| compound | symmetry | system | method | result |
|---|---|---|---|---|
| Li2NiOF2 | I4/mmm | - | HSE06 hybrid DFT | calculated E_gap 4.66 eV |
| Ba4Ti3O10 | Cmce | - | r2SCAN+rVV10 | ρ_calc 5.65 g cm⁻³; ΔE vs. competing phases 21 meV atom⁻¹; energy of cohesion 6.48 eV/atom |
| BaAu2S2 | I41/amd | - | r2SCANh | magnetic moment 0.00 Bohr magnetons per atom |
| Th2Ge(321) surface | I4/mcm | - | r2SCAN meta-GGA | surface energy γ 1.41 J m⁻² |
| Li2CdSiSe4 | I-42m | (001) surface | band alignment in G0W0 (on r2SCAN's bands) | E_vac − E_VBM at the G0W0 level 6.00 eV; electron affinity from one-shot GW 2.44 eV; E_CBM − E(H⁺/H₂) at pH 7 (G0W0, vacuum energy scale) 1.58 eV; hole driving force for water oxidation (G0W0, pH 7) 0.74 eV; G₀W₀ minimum band-edge margin for overall water splitting at neutral pH on the lowest-energy surface 0.74 eV |
| NaBa3O(011) surface | Amm2 | - | BEEF-vdW, on RPBE's structures | ΔE_ads of H* (DFT, BEEF-vdW) -0.73 eV |
| Ba3InN | C2/m | - | r2SCANh | heat of formation -0.60 eV/atom |
| CaMn4O8 | P-1 | - | r2SCAN meta-GGA | volume 12.5 A^3/atom |
| CdZn26O27 | F-43m | - | HSE06 hybrid DFT | calculated Eg (with SOC) 2.28 eV; ρ_calc 5.72 g cm⁻³; ΔE vs. competing phases 17 meV atom⁻¹ |
| ScInS2 | P63/mmc | - | HSE06 hybrid DFT | hole Fermi surface complexity factor (HSE06) 1.5; smallest eigenvalue of the HSE06 hole effective mass tensor 0.14 m_0; mh* in the heaviest direction (HSE06) 0.67 m_0; minimum vertical separation between the two highest valence bands near the VBM (HSE06) 1.39 eV; assured hole Fermi surface complexity factor (HSE06) 1.5; assured valence-band density of states effective mass at the HSE06 level 0.39 m_0 |
| Ca5Zr3F22 | P21212 | Mg_i defect | r2SCAN, against HSE06's band edges | donor ionization energy ΔED from the conduction band edge 0.21 eV; deepest defect level measured from the nearest band edge 1.02 eV |
| Na7Sr8Mn8CuH48 | Imm2 | - | r2SCAN meta-GGA | ρ_calc 2.89 g cm⁻³; ΔE vs. competing phases 17 meV atom⁻¹; energy of cohesion 2.60 eV/atom |
| ordered W0.875Mo0.125(310) surface | Im-3m | - | r2SCAN meta-GGA | surface energy γ 4.01 J m⁻² |
| MgNiSi3 | Cmmm | - | r2SCAN meta-GGA | ρ_calc 3.64 g cm⁻³; ΔE vs. competing phases 72 meV atom⁻¹; energy of cohesion 4.27 eV/atom; N(EF) 0.22 per eV per atom |
| BaCa3Ti8F40 | Cm | - | PBE0 | calculated E_gap 7.29 eV |
| Ni3Cu7 | C2/m | - | r2SCAN meta-GGA | ρ_calc 9.33 g cm⁻³; ΔE vs. competing phases 38 meV atom⁻¹; energy of cohesion 4.07 eV/atom; N(EF) 0.52 per eV per atom |
| FeZn | P4/nmm | - | r2SCAN meta-GGA | heat of formation 0.03 eV/atom |
| CuGa5Se8(001) surface | P-42m | - | r2SCAN+rVV10 | IP 5.51 eV |
| Ba4Mo3O10 | P21 | - | r2SCAN meta-GGA | bulk modulus K 102 GPa |
| Sr2HgS3 | Fdd2 | - | r2SCAN meta-GGA | vertical energy gap from the conduction band edge to the next band up 0.50 eV; minimum splitting between the top two valence bands near the VBM 0.00 eV; smallest principal effective mass of holes 0.71 m_0; mh* along the heaviest direction 1.62 m_0; splitting between the spin-up and spin-down valence band maxima 0.00 eV; energy separation to the next band at the valence band maximum 0.19 eV |
| CrB-type ScSi | Cmcm | interstitial N | r2SCAN meta-GGA | N binding energy (one added atom) 0.91 eV; volume change on inserting one N atom 4.2 Å3; Δμ_tot of the cell upon incorporation of a single N atom 0.00 μB |
| Sc2S | P63/mmc | - | r2SCAN meta-GGA | volume 20.7 A^3/atom |
| CaCu | P21/m | - | r2SCAN meta-GGA | bulk modulus K 40 GPa |
| Al3O3N | R-3m | gap: HSE06 | the Bethe-Salpeter equation (on r2SCAN's bands) | Bethe-Salpeter binding energy Eb of the first singlet exciton 0.421 eV; energy of the first bright exciton relative to the lowest singlet exciton 36 meV; E(first non-dark singlet) − E(S1) 36 meV; first bright exciton's total oscillator strength 1.19 per nm³; polarization-maximized oscillator strength of the lowest bright excitonic transition 1.8 per nm³; ΔEST 39.6 meV |